Simulation summary

GaSrSbO₅ (C2/c, no. 15)
functional: hybrid DFT (HSE06)
calculated energy band gap: 4.13 eV

CaTiP₂O₈ (C2/c, no. 15)
functional: DFT (r2SCAN)
calculated energy band gap: 3.07 eV